Calculated properties

Rh self-diffusion along the coincidence interface of Rh(111) with Si-terminated 3C-SiC(111), commensurate 4:3 interface supercell, rotated 30°, SiC strained 0.7%/0.7% by GGA-PBEsol (remark: the same calculation in r2SCAN missed its lab check; an idealized interface; metastable, as the host can rebuild around the defect; may depend on the cell's width) => activation energy for Rh self-interstitial migration along [-101] 1.35 eV, activation energy for Rh self-interstitial migration along [1-21] 1.35 eV
amorphous In-Ga-Zn oxide (In:Ga:Zn = 4:1:1), O atom (bonded to 2 In and 1 Zn; 3.67 Å from the defect) at interstitial H (charge -1; as H on metal; nearest metals In at 1.9 Å, In at 2.0 Å, Ga at 2.8 Å, In at 3.0 Å and In at 3.1 Å) by r²SCAN (remark: not checked against measurements; a learned potential made the glass; usually not the lowest form at this charge; without the cell's charged background, about 0.2 eV higher per unit of positive charge; with the core hole its sign may differ) => initial-state contribution to the O 1s binding energy shift from the average over O atoms in the defect-free film -0.65 eV, initial-state O 1s core-level shift (CLS) from the same atom's binding energy in the pristine structure -0.09 eV
*CH3CH2CH2CH → *CH3CH2CH2C + *H on theta-CuAl2(001) (Al-terminated) by r2SCAN+rVV10//rev-vdW-DF2 (remark: the same calculation in rev-vdW-DF2 missed its lab check; the surface itself rearranges) => forward barrier Ea,fwd, referenced to the adsorbed reactant 1.58 eV
a-InGaZnO4 obtained at a quenching rate of 270 K ps⁻¹, O atom (bonded to 3 Ga; 3.54 Å from the defect) at an O vacancy holding two H (charge +2; as one H on metal and a hydroxyl; the missing O was bonded to 2 Ga and 1 Zn; nearest metals Ga at 1.8 Å, Zn at 1.9 Å, Ga at 2.4 Å, In at 2.8 Å and Zn at 3.6 Å) by HSE06 on r2SCAN geometries (remark: such values missed their lab check; a learned potential made the glass; includes a lasting rearrangement of the glass) => ¹⁷O QCC (C_Q) 6.01 MHz
gas-phase dissociative ionization e⁻ + YEtCl2 → YEtCl + Cl⁺ + 2 e⁻ by ωB97M-V//ωB97X-D3(BJ) (remark: not checked against measurements) => Eth (thermochemical, 0 K) 18.58 eV
amorphous indium-gallium oxide (1:5 In:Ga), O atom (bonded to 1 In and 3 Ga at 1.85 to 2.29 Å), melt-quench model no. 2, without defects by LAK on r2SCAN geometries (remark: such values missed their lab check; a learned potential made the glass) => ¹⁷O QCC (C_Q) -3.92 MHz
Sc2O3 glass, reaction Sc-O + H2O → Sc-OH + H-O of one molecule with one Sc-O bond, at one 2.02 Å bond picked for a low transition state, with the attacked Sc bonded to 6 O, and the leaving O to 3 Sc at angles of 98° and 123° to the bond, before the molecule comes by r2SCAN+rVV10 (remark: a learned potential made the glass) => Bader atomic charge Q of the attacked scandium centre 2.06 e, AIM charge on the departing oxygen atom -1.35 e
gaseous ZrEt4, name: tetraethylzirconium by ωB97M-V//ωB97X-D3(BJ) => E(cation//rearranged cation) − E(cation//neutral) -1.47 eV
silicon (Si), substitutional As atom adjacent to a F interstitial defect, charge 0, atom: F with 1 Si at 1.78 Å, part of the defect by HSE06 ΔSCF on r2SCAN geometries (remark: such values missed their lab check, which had only other elements; one k-point can split like atoms by about 0.3 eV) => F 1s binding energy minus that of interstitial fluorine in charge state +1 -3.69 eV
amorphous indium-gallium oxide (2:1 In:Ga), O atom (bonded to 4 In at 2.13 to 2.25 Å), melt-quench model no. 2, without defects by HSE06 on r2SCAN geometries (remark: such values missed their lab check; a learned potential made the glass) => ¹⁷O QCC (C_Q) -2.46 MHz
anatase titanium dioxide (space group #141), substitutional Ce on the Ti site by DD-RSH-CAM (remark: the carriers may be the host's own; a charge may not be stable; a further charge may be stable; not checked against measurements) => most positive thermodynamically stable charge state 4 e
amorphous SiO2 with 4.1 OH per nm², etch step (*O)3Si(OH) + H2O(g) + H2O(g) → (*O)2Si(OH)2 + *OH + H2O(g) (H2O breaking the Si-O back bond, with a second H2O as the proton's relay), at the Si that starts bonded to O at 1.60, O at 1.63, O at 1.64 and O at 1.64 Å, whose 1.64 Å bond breaks, 1.45 nm² cell by rev-vdW-DF2//r2SCAN+rVV10 (remark: r2SCAN+rVV10 missed its lab check on barriers; a higher saddle may lie on the way; one patch of a glass that a learned potential made; one site of one small amorphous model; the surface is metastable, as it has a lower form) => activation barrier relative to the adsorbed reactants 1.40 eV, transition-state energy minus the sum of the isolated reactant energies 0.06 eV, transition-state energy relative to the adsorbed products 0.88 eV
SiMe3(NEt2) adsorbed on bare α-MoO3(010), 0.77 intact molecules per nm² by r2SCAN+rVV10 (remark: the gap nearly closes, so it's sensitive to the cell and method; at best metastable, as a reacted form is lower in r2SCAN+rVV10) => Q_Bader(adsorbate), net 0.56 e, vacuum-level change caused by the adsorbate -1.62 eV, adsorbate spin magnetic moment from Hirshfeld partitioning (absolute value) 0.52 μB
ALD surface step Ti(CH3)Br3* + H* → TiBr3* + CH4* on the Al-terminated γ-TiAl(110) slab by optB88-vdW//rev-vdW-DF2 (remark: this method puts whole depositions too far uphill) => reaction energy for separately adsorbed reactants and products 0.19 eV
2H-MoSe2 (P63/mmc) with As on 2.08% of the Se sites (6.7×10²⁰ cm⁻³), bulk layered crystal, periodic array of neutral dopants, at the undoped r2SCAN+rVV10 lattice, no spin-orbit coupling by HSE06 on r2SCAN+rVV10 geometries (remark: this method missed its lab check) => theoretical energy gap change of the dopant-free host with an equal number of holes in a homogeneous neutralizing background -0.033 eV
the gas-phase reaction ZnMe(NHEt) → ZnHMe + HN=CHMe by CCSD(T)//PBE0-D3(BJ) (remark: not checked against measurements) => reaction enthalpy ΔHr at T = 298 K 109.2 kJ mol⁻¹